Calculated properties

r2SCANh predicts that monoclinic CdCo7B16O32 in C2, monoclinic has a calculated band gap of 3.19 eV.

an optimally tuned hybrid with spin-orbit coupling gives tetragonal MgCdGe2As4 in I-4, tetragonal a calculated band gap of 1.06 eV.

Measurements on CuGaS1.5Se0.5 (alloy, I-42d) find an optical gap of 2.14 eV (temperature not clearly stated, probably 77 K, absorption). hybrid DFT (HSE06) gives Cu2Ga2SeS3 in C2 a calculated band gap of 1.99 eV.

r2SCAN+rVV10 gives Hg2ZnS3 in Cmc21 a calculated band gap of 0.63 eV.

hybrid DFT (HSE06) predicts that triclinic Mg7In8ReF40 in P-1, triclinic has a calculated band gap of 0.00 eV.

DFT (r2SCAN) predicts that Sc2Pd2In in P42/mnm has a calculated band gap of 0.00 eV.

hybrid DFT (HSE06) predicts that ThHf2N4 in Cmcm has a calculated band gap of 0.44 eV.

hybrid DFT (HSE06) gives RbLiMoO4 in Cc a calculated band gap of 6.16 eV.

G0W0 with spin-orbit coupling gives trigonal Au2InGaO4 in P-3m1, trigonal a calculated band gap of 1.02 eV.

r2SCAN+rVV10 predicts that SrMo6Te6 in P-6 has a calculated band gap of 0.00 eV.

DFT (r2SCAN) gives CrB-type ScGa a calculated band gap of 0.00 eV.

r2SCANh gives monoclinic Lu12Sb3AsO28 in C2/m, monoclinic a calculated band gap of 4.53 eV.

DD-r2SCANH with spin-orbit coupling predicts that tetragonal HgBeS2 in I-42d, tetragonal has a calculated band gap of 2.77 eV.

DFT (r2SCAN) predicts that cubic ZrAu2Cd in Fm-3m, cubic has a calculated band gap of 0.00 eV.

hybrid DFT (HSE06) predicts that Mg3Hg12VSe16 in R3m has a calculated band gap of 0.00 eV.

an optimally tuned hybrid with spin-orbit coupling gives tetragonal CuCd2AlTe4 in I-42m, tetragonal a calculated band gap of 1.99 eV.

G0W0 with spin-orbit coupling predicts that monoclinic TaNbO4 in C2/m, monoclinic has a calculated band gap of 0.82 eV.

hybrid DFT (HSE06) gives triclinic Mg7OsBe8Si16P32 in P1, triclinic a calculated band gap of 0.75 eV.

r2SCAN+rVV10 gives tetragonal Cu2MgGeSe4 in I-4, tetragonal a calculated band gap of 0.54 eV.

hybrid DFT (HSE06) predicts that triclinic Cu2InAlSeS3 in P1, triclinic has a calculated band gap of 1.88 eV.

r2SCAN+U gives orthorhombic Ni5MnO4(BO3)2 in Pmc21, orthorhombic a calculated band gap of 0.00 eV.

DFT (r2SCAN) gives orthorhombic ZrVW in Imma, orthorhombic a calculated band gap of 0.00 eV.

DFT (r2SCAN) predicts that hexagonal Gd2FeNi in P63/mmc, hexagonal has a calculated band gap of 0.00 eV.

hybrid DFT (HSE06) gives trigonal Cr3TeI7 in P3m1, trigonal a calculated band gap of 1.32 eV.

DFT (r2SCAN) predicts that tetragonal MgIn2SiN4 in I-42m, tetragonal has a calculated band gap of 1.70 eV.

As measured, CeC2 (I4/mmm) has a band gap of 0 eV (CaC2 type, metallic, no gap). r2SCAN+rVV10 predicts that tetragonal cerium dicarbide in I4/mmm, tetragonal has a calculated band gap of 0.00 eV.

hybrid DFT (HSE06) gives cubic Nb3Sb2Te5 in I-43m, cubic a calculated band gap of 1.25 eV.

hybrid DFT (HSE06) gives monoclinic LaC2IO6 in C2/c, monoclinic a calculated band gap of 3.86 eV.

r2SCANh gives trigonal Ag2Hf(PO4)2 in P-3, trigonal (no spin) a calculated band gap of 3.74 eV.

DFT (r2SCAN) predicts that KNaPrNbO5 in P4/nmm (remark: 4f levels left out) has a calculated band gap of 3.82 eV.

hybrid DFT (HSE06) gives Sr3PbO4 in Pmn21 a calculated band gap of 3.42 eV.

G0W0 with spin-orbit coupling predicts that orthorhombic HfSn2O6 in Pnnm, orthorhombic has a calculated band gap of 4.22 eV.